Calculated properties

| formula | space group | case | functional | remark | result |
|---|---|---|---|---|---|
| Al$_3$BiO$_6$ | R3 | - | r²SCAN | - | E$_f$ -2.64 eV atom⁻¹ |
| tetragonal WSi2 | I4/mmm | -0.75% uniaxial strain along [100] | GGA-PBEsol | - | DOS within ~0.2 eV of E$_F$ 0.091 states/eV per atom |
| KAg2BN2 | I4/mmm | - | GGA-PBE | doubtful | DOS within ~0.2 eV of E$_F$ 0.076 states/eV per atom |
| Ta$_2$ZrC$_3$ | Cmcm | - | GGA-PBEsol | doubtful | DOS within ~0.4 eV of E$_F$ 0.292 states/eV per atom |